First-principles data

| Crystal | Symmetry | System | Functional | Remark | Result |
|---|---|---|---|---|---|
| amorphous InGaZnO4 of low density (5.24 g/cm³) | - | In atom (bonded to 4 O at 2.00 to 2.14 Å), defect-free, quenched sample 7 | HSE06 on r2SCAN geometries | such values missed their lab check, which had only other elements; a learned potential made the glass | indium-115 quadrupolar coupling C_Q 302 MHz |
| methylated amorphous SiO2 (a model of SiOCH), with 2.8 Si-CH3 and 1.4 OH per nm², carrying the product of O-H* + Mo(NtBu)2(NMe2)2 → O-Mo(NtBu)2(NMe2)* + HNMe2 | - | reaction Mo(NtBu)2(NMe2)* + H2 → MoH(NtBu)2* + HNMe2, surface cell area 1.45 nm², p = 10 Pa | transition-state theory on r2SCAN+rVV10 | not checked against measurements; one patch of a glass that a learned potential made; the reference surface relaxed to a lower form; the slab may have a lower form | activation energy for reaction out of the adsorbed state from the Arrhenius equation at 250 °C 1.26 eV; log10 of the forward prefactor in s⁻¹ at 250 °C, with the adsorbed state as the initial state 10.5; common logarithm of the forward reaction rate coefficient (per second, from the adsorbed state) at 250 °C -1.6; lg(k_rev/s⁻¹), T = 250 °C -0.2; Ea for desorption of the gaseous product (Arrhenius, 250 °C) 1.00 eV; log10(ν_des / s⁻¹) of the gaseous product at 250 °C 17.5 |
| monoclinic HfO2 | P21/c | interstitial W, with the pure elements as reservoirs | rev-vdW-DF2 with HSE06 band edges | a lower state may be missing; not checked against measurements | E_form (EF at midgap) 5.19 eV; stable charge state q at midgap EF 2 e |
| In₄NiSr | Cmcm | r²SCAN geometry, a < c < b setting | LAK | - | a-axis ρ₀λ figure of merit in the constant-mean-free-path approximation 12.2 ×10⁻¹⁶ Ω m²; (ρ₀λ)_b, constant mean free path 25.3 ×10⁻¹⁶ Ω m²; ρ₀λ product along c (constant mean free path approximation) 17.6 ×10⁻¹⁶ Ω m²; constant-mean-free-path ρλ (harmonic mean over the three principal axes) 16.8 ×10⁻¹⁶ Ω m² |